Calculations on carbon replacing oxygen in HfZrO$_4$ (Pc, #7) (on the O site with 2 Hf + 2 Zr neighbours at a mean 2.19 Å, net spin 0 μB at charge +4 and 1 μB at charge +3, in a metastable form at charge +4) with HSE (remark: it has rearranged away from the named sites; from an extrapolated curve; such barriers missed their lab check, and real ones can be far lower) yield a classical capture barrier from the configuration-coordinate curves (electron capture at charge +4) of 0.72 eV.
Calculations on CH3C(CH2)NCH2 adsorbed on Ni/Si-terminated NiSi(010) (axes b < a < c) with RPBE//rev-vdW-DF2 (remark: the same calculation in rev-vdW-DF2 missed its lab check) yield an adsorption energy (negative if bound) of -2.14 eV and a formation energy (against CH4(g), NH3(g) and H2(g)) of 3.86 eV.
With r2SCAN+rVV10, we obtain for the reaction O-GaCl2* + H2O → O-GaCl(OH)* + HCl (co-reactant's ligand exchange; following O-H* + GaCl3 → O-GaCl2* + HCl; the grafted Ga is bonded to one O and one OH of the surface) on hydroxylated wz-ZnO(0001) with 5.6 bridging OH per nm² (1.08 nm² cell) (remark: not checked against measurements; the polar slab has an unscreened field; the reference surface relaxed to a lower form) an adsorption energy before reaction (negative if bound) of -1.20 eV, a reaction energy (from the separated reactants to the separated products) of 1.77 eV and a reaction energy (from the separated reactants to the separated products, at the best site found) of 0.55 eV.
Calculations on a Zn atom (bonded to 4 O; 3.81 Å from the defect) at an O vacancy (charge +2; the missing O was bonded to 3 Ga; nearest metals Ga at 2.0 Å, Ga at 2.2 Å, Ga at 2.2 Å, Ga at 3.1 Å and Ga at 3.6 Å) in a-Ga-Zn-O (cation ratio Ga:Zn = 5:1) with r²SCAN (remark: not checked against measurements; a learned potential made the glass; without the cell's charged background, about 0.2 eV higher per unit of positive charge; with the core hole its sign may differ) yield an initial-state Zn 1s binding-energy shift (relative to its element's mean in the defect-free film) of 0.26 eV and an initial-state Zn 1s binding-energy shift (relative to the same atom without the defect) of -0.13 eV.
With rev-vdW-DF2//r2SCAN+rVV10, we obtain for Cl$_2$ on the bare In$_{0.5}$Ga$_{0.5}$As(110) surface (coverage 0.69 per nm², reacted: split into Cl (on In) and Cl (on As), 1 Cl-Cl bond opened) (remark: the same calculation in r2SCAN+rVV10 missed its lab check; the alloy is an ordered stand-in; other products may be lower) a reactive adsorption energy from the gas (negative if exothermic) of -3.09 eV.
Calculations on the reaction N2H4(g) + H* → N2H3* + H2(g) (exchange with a surface group; the molecule's H atom bonds to the surface group's H atom, and the rest of the molecule stays on the surface) at a surface Al atom on H-covered AlN(0001) (H on three top atoms in four, 1.00 nm² cell) with r2SCAN+rVV10 (remark: its k-points omit Γ, so the gap may be too wide) yield a highest occupied level of the slab (before the step, relative to vacuum) of -8.14 eV and a lowest unoccupied level of the slab (before the step, relative to vacuum) of -4.11 eV.
Calculations on the reaction Ni(acac)* → Ni* + acac* on Al-terminated Ni2Al3(10-11) (acac: acetylacetonate) with optB88-vdW//rev-vdW-DF2 (remark: this method puts whole depositions too far uphill) yield a reaction energy (each species adsorbed separately) of -0.10 eV.
Calculations on the gas-phase dissociative ionization e⁻ + TiCl3(hmds) → TiCl2(hmds) + Cl⁺ + 2 e⁻ (hmds: bis(trimethylsilyl)amido) with ωB97M-V//ωB97X-D3(BJ) (remark: not checked against measurements) yield a thermochemical threshold energy at 0 K of 16.74 eV.
With RPBE//rev-vdW-DF2, we obtain for the surface reaction Si(CH$_3$)$_3$(OC(CH$_3$)(CHC(CH$_3$)(O)))(ads) → Si(CH$_3$)$_2$(OC(CH$_3$)(CHC(CH$_3$)(O)))(ads) + CH$_3$(ads) on Pt(111) an energy of the transition state relative to the gas-phase reactant of 1.99 eV.
With HSE06 ΔSCF, we obtain for an Al atom (bonded to 4 O at 1.70 to 1.84 Å; 2.6 Å from the defect's centre; 4.4 Å into the amorphous Al2O3 from the interface) at an O vacancy (charge +2; 5.1 Å into the amorphous Al2O3 from the interface) in a stack of amorphous HfO2 on amorphous Al2O3 (remark: atoms' shifts narrowly missed their lab check; one small model of the interface; includes a wider rearrangement of the stack; the frozen core made Al's shifts 12% off in test molecules) a core-level Al 2p binding-energy shift (relative to the mean line inside the amorphous Al2O3 without the defect) of 1.40 eV.
Calculations on an ordered monolayer of the sulfonic acid C12H26O3S (R-SO3H → RSO3* + ½ H2, R = dodecyl) on clean aluminum (111) surface (4.15 molecules per nm², 2 per cell) with r2SCAN+rVV10 on rev-vdW-DF2 geometries (remark: not checked against measurements) yield a work function of the uncoated surface of 4.15 eV.
With HSE06 (partly with r2SCAN force constants) + T-matrix and Boltzmann transport, we obtain for antimony replacing selenium in zinc blende ZnSe (F$\bar{4}$3m, #216) (charge -1, no free-carrier scattering, 1e20 defects/cm³) (remark: the same calculation in r2SCAN missed its lab check on dopants that give free carriers; the defect's scattering is probably a little low; the change in the bonds probably reaches beyond the atoms calculated) a lattice thermal conductivity at 300 K (free paths limited by boundaries to 20 nm) of 3.69 W/(m K), a lattice thermal conductivity at 300 K (free paths limited by boundaries to 100 nm) of 7.12 W/(m K) and a lattice thermal conductivity at 300 K (free paths limited by boundaries to 1000 nm) of 11.7 W/(m K).
Calculations on gaseous BiF4 (name: bismuth tetrafluoride) with binary-encounter-Bethe (BEB) theory on Hartree-Fock orbitals with an ωB97M-V threshold (remark: this method missed its lab check; its ionization threshold is unsure) yield a peak total electron-impact ionization cross section of 6.84 Å².
With HSE06 on r2SCAN geometries, we obtain for an In atom (bonded to 5 O; to 4 O without the defect; 3.38 Å from the defect) at an O vacancy holding two H (charge 0; as two H on metals; the missing O was bonded to 3 In and 1 Zn; nearest metals In at 2.0 Å, In at 2.1 Å, Zn at 2.5 Å, In at 2.6 Å and Zn at 3.2 Å) in non-crystalline In–Ga–Zn oxide with [In]:[Ga]:[Zn] = 2:1:3 (remark: such values missed their lab check, which had only other elements; a learned potential made the glass) a quadrupole coupling C_Q of ¹¹⁵In of -214 MHz.
With r²SCAN, we obtain for Cu (Fm$\bar{3}$m, #225) (in shear on (110) along [001], other stresses relaxed) (remark: past the first instability in r2SCAN) a stiffness of the softest long-wavelength acoustic wave (at 17.5% shear strain) of -1.3 GPa.
With r2SCAN+rVV10, we obtain for a gain peak (mostly the O-H stretch of hydrogen-bonded OH bonded to Si) in the infrared difference spectrum (after less before, reacting groups only, field normal to the surface, 20 cm-1 line width) of the step O-H* + Hf(NEt2)4 → O-Hf(NEt2)3* + HNEt2 on α-cristobalite SiO$_2$(101) with a single-silanol density of 4.9 nm⁻² (1.6 nm² cell) (remark: such values missed their lab check in r2SCAN+rVV10; the product may have lower forms) a harmonic wavenumber of 2632 cm-1.